DFT (PBE) predicts that Ta4NbC5 (space group R-3m) (-3% uniaxial strain along [0001]) has an average lateral strain of 0.844 %. r2SCAN meta-GGA gives Ti9Nb (space group P-6m2) (-3% uniaxial strain along [0001]) an average lateral strain of 0.909 %. DFT (PBEsol) gives NbWIr6 (space group #187) (uniaxial strain ∥ [0001]: +2%) an average lateral strain of -0.439 %. DFT (PBEsol) gives Mg4GeSiO8 (space group P3m1) (-1.6% uniaxial strain along [0001]) an average lateral strain of 0.436 %. DFT (PBEsol) predicts that LaFeSi (space group #129) (uniaxial strain ∥ [001]: -3%) has an average lateral strain of 0.474 %. PBE+D3(BJ) predicts that Ti2VS2Se4 (space group #156) (uniaxial strain ∥ [1-100]: +1.5%) has an average lateral strain of -0.340 %. DFT (PBEsol) predicts that CuPt-type GaAs0.5Sb0.5 (uniaxial strain ∥ [0001]: -1%) has an average lateral strain of 0.211 %. r2SCAN meta-GGA gives ordered Hf0.25Ti0.75N (space group #166) (uniaxial strain ∥ [0001]: +1%) an average lateral strain of -0.265 %. DFT (PBE) predicts that AgCuSn (space group #139) (uniaxial strain ∥ [110]: +2.4%) has an average lateral strain of -0.701 %. DFT (PBEsol) gives ordered Sc0.75Al0.25N (space group #123) (uniaxial strain ∥ [110]: -1.2%) an average lateral strain of 0.261 %. DFT (PBE) gives ordered Mn3Sn0.5Ge0.5C (space group #123) (uniaxial strain ∥ [001]: +2%) an average lateral strain of -0.337 %. DFT (PBEsol) predicts that Al2O3 (space group R-3) (-1% uniaxial strain along [0001]) has an average lateral strain of 0.133 %. rev-vdW-DF2 gives PdSeS (space group #29) (uniaxial strain ∥ [010]: +3%) an average lateral strain of -0.483 %. DFT (PBE) gives alpha-quartz SiO2 (space group P3221) (+1% uniaxial strain along [1-100]) an average lateral strain of -0.105 %. DFT (PBEsol) predicts that CoNiCu (space group #107) (uniaxial strain ∥ [110]: +1%) has an average lateral strain of -0.367 %. DFT (PBEsol) predicts that CaZn2P2 (space group #164) (uniaxial strain ∥ [0001]: -3%) has an average lateral strain of 0.581 %. PBE+D3(BJ) predicts that 1T-hafnium disulphide (uniaxial strain ∥ [1-100]: -2%) has an average lateral strain of 0.339 %. DFT (PBE) gives InGaAlAs3 (space group #156) (uniaxial strain ∥ [11-20]: +0.75%) an average lateral strain of -0.169 %. DFT (PBEsol) gives Al2InGaO6 (space group R3) (-0.8% uniaxial strain along [11-20]) an average lateral strain of 0.237 %. r2SCAN meta-GGA predicts that TiTaWCo9 (space group #156) (uniaxial strain ∥ [0001]: +2.4%) has an average lateral strain of -0.458 %. PBE+D3(BJ) gives gallium monosulfide (GaS) (space group #160) (uniaxial strain ∥ [0001]: +2.4%) an average lateral strain of -0.145 %. DFT (PBE) predicts that tetragonal lead titanium oxide (uniaxial strain ∥ [110]: -0.75%) has an average lateral strain of 0.385 %. r²SCAN+D3(BJ) predicts that MoSTe (space group #160) (uniaxial strain ∥ [1-100]: +1%) has an average lateral strain of -0.233 %. r2SCAN meta-GGA predicts that HfNbCr2Mo4 (space group #123) (uniaxial strain ∥ [001]: +2%) has an average lateral strain of -0.543 %. DFT (PBE) predicts that β-Si3N4 (space group P63/m) (+1.5% uniaxial strain along [0001]) has an average lateral strain of -0.269 %. rev-vdW-DF2 gives boron nitride (BN) (space group #187) (uniaxial strain ∥ [11-20]: -1.5%) an average lateral strain of 0.156 %. PBE+D3(BJ) gives ordered WS1.25Te0.75 (space group #156) (uniaxial strain ∥ [1-100]: -1%) an average lateral strain of 0.200 %. DFT (PBE) gives NiMoP2 (space group #194) (uniaxial strain ∥ [0001]: -1.2%) an average lateral strain of 0.371 %. DFT-LDA predicts that Ta2Nb2C3Si (space group R3m) (+1.5% uniaxial strain along [0001]) has an average lateral strain of -0.414 %. DFT (PBE) predicts that Ge5Si9 (space group R3m) (-0.75% uniaxial strain along [0001]) has an average lateral strain of 0.119 %. DFT (PBEsol) gives wurtzite AlN (space group P63mc) (+2% uniaxial strain along [11-20]) an average lateral strain of -0.530 %. DFT (PBE) gives TiRuO4 (space group #113) (uniaxial strain ∥ [001]: -0.5%) an average lateral strain of 0.182 %.